Computed values

| Formula | Symmetry | System | Functional | Result |
|---|---|---|---|---|
| Na2Ni(SeO4)2·2H2O | P-1 | at 300 K | r2SCAN+U | tunnelling contribution as a percentage of thermal conductivity 18 |
| Ag$_{3}$AuI$_{8}$ | #12 | 197Au Mössbauer effect | r2SCAN+rVV10 | quadrupole splitting (QS) at the Au site 0.38 mm/s; zz component of the Au electric-field-gradient tensor in its principal axis system 3.61 ×10²¹ V/m²; quadrupole asymmetry parameter for gold 0.11 |